Computed values

We ran LDA on r2SCAN+rVV10 geometries on an isolated slab with 4 metal-atom layers built from bulk ferroelectric Pca21 ZrO2 in the (001) orientation (bulk P ∥ c, clean slab, +/− faces set by P as cut) (remark: not checked against measurements) and found that its energy of the uncleaved crystal above the bulk monoclinic phase (space group P21/c) is 40.1 meV per cation.
We ran one-shot HSE06 on r2SCAN+rVV10 orbitals and geometries on an isolated slab with 2 metal-atom layers built from bulk ferroelectric Pca21 Hf0.5Zr0.5O2 in the (001) orientation (polar axis along c, alternating Hf/Zr layers, substitution of 2 F for one O, 2 per face per 26 Å² cell, face polarity labels taken from the as-cut slab) (remark: not checked against measurements) and found that its energy of the uncleaved crystal above the bulk monoclinic phase (space group P21/c) is 66.7 meV per cation.
We ran HSE06 on r2SCAN+rVV10 geometries on a freestanding (110)-oriented tetragonal HfO2 (P42/nmc) thin film with a thickness of 6 cation layers (orientation given for a 3.6 × 3.6 × 5.2 Å bulk cell, each surface carrying 1 adsorbed NH3 per 26 Å²) (remark: not checked against measurements) and found that its energy of the uncleaved crystal above the bulk monoclinic phase (space group P21/c) is 154.7 meV per cation.